Calculated properties

Calculations on Co2Cu3 in R-3m with r2SCAN yield an average volume per atom of 11.2 A^3/atom.
Calculations on Ba3 O6 Se1 in R-3 with DD-r2SCANH yield a calculated minimum vertical band gap of 5.772 eV.
Calculations on Ga3As2Se in P-3m1 with PBEsol yield an average volume per atom of 19.1 A^3/atom.
With r2SCAN, we obtain for LiBi in Pm-3m a DOS within ~0.2 eV of E_F of 0.332 states/eV per atom and a mean Fermi velocity ⟨v_F⟩ of 14.98 10⁵ m/s.
Calculations on Au1 Ni2 Ta2 in P4/mbm with PBEsol yield an average volume per atom of 14.5 A^3/atom.
With mBEEF, we obtain for Co1 Si1 Sm1 in P4/nmm a DOS within ~0.2 eV of E_F of 1.763 states/eV per atom, a near-E_F spin polarization of 73.01 % and a largest single-site spin moment (m_max) of 5.621 μB.
Calculations on Al2 Cd1 O4 in Imma with r2SCAN+SOC yield a calculated minimum vertical band gap of 2.868 eV.
Calculations on Au1 Hf1 Pd1 in I4mm (in the unit cell of HfPdCu) with r2SCAN yield an elastic constant C13 of 204.6 GPa, an elastic constant C33 of 484.9 GPa, an elastic constant C44 of 102.0 GPa and a Poisson's ratio (Voigt–Reuss–Hill average) of 0.361.
Calculations on C2 Ge2 Sn1 in C2/m with PBEsol yield a formation energy from the elements of 0.61 eV per atom.
Calculations on Ag2 Li1 Sb2 Yb1 in P-3m1 (-3% (0001) biaxial strain) with PBEsol (remark: doubtful: the average over energy may be far from the value at the Fermi level itself, and can even change the other way) yield a DOS within ~0.2 eV of E_F of 1.058 states/eV per atom.
With TM, we obtain for Cr1 Fe2 P4 Ru1 in Pm (remark: doubtful: it includes the strain energy of another functional's geometry) a formation energy from the elements of -0.61 eV per atom.
Calculations on C1 S2 in Cmce (-2.4% (001) biaxial strain) with r2SCAN+rVV10 yield an optical transition energy (median) of 4.333 eV, a strain energy of 0.245 meV/atom and an average in-plane normal stress (+ tensile, − compressive) of -0.099 GPa.
With Hartree-Fock, we obtain for Ba2VO3H in Immm (at 12 GPa) a largest single-site spin moment (m_max) of 1.917 μB.
With r2SCAN, we obtain for Au1 Sb2 Si4 in C2/m an average volume per atom of 21.7 A^3/atom.
With r2SCAN+rVV10, we obtain for As2 Bi1 In1 Se2 Te4 in Pm (+1.5% (001) biaxial strain) a strain energy of 2.857 meV/atom and an average in-plane normal stress (+ tensile, − compressive) of 1.027 GPa.
Calculations on ordered PbSe₀.₅Te₀.₅ in R-3m with HSE06 yield an average volume per atom of 31.8 A^3/atom.
Calculations on Co2 Cu3 Pd2 in Imm2 (uniaxially strained by +1% along [100]) with PBEsol yield an average volume per atom of 12.2 A^3/atom.
With PET-MAD-S 1.6 (machine-learned potential), we obtain for Al5NPAs3 in R3m (remark: without LO-TO splitting) a highest-frequency Γ mode without LO–TO splitting of 710 1/cm.
Calculations on Ge1 S4 Se6 Sn4 in P3m1 with HSE06+D3 yield an average volume per atom of 24.6 A^3/atom.
Calculations on C₁₂H₁₂Cl₁₂ in P-1 with HSE06 (remark: doubtful: it includes the strain energy of another functional's geometry) yield a formation energy from the elements of -0.17 eV per atom.
With SevenNet-0+D3(BJ) (machine-learned potential), we obtain for F4 Li1 Lu1 in I4₁/a (C2/c starting geometry) an average volume per atom of 11.5 A^3/atom.
With PET-MAD-S 1.6 (machine-learned potential), we obtain for Cd1 Mg2 Se3 in C2/m a formation energy from the elements of -1.19 eV per atom.
With r2SCAN, we obtain for Bi4 Sn1 Te4 in C2/m a formation energy from the elements of -0.14 eV per atom.
With sX-LDA, we obtain for Re3 S3 Se1 Te2 in Cm (remark: doubtful) a net spin moment of 0.11 Bohr magnetons per atom.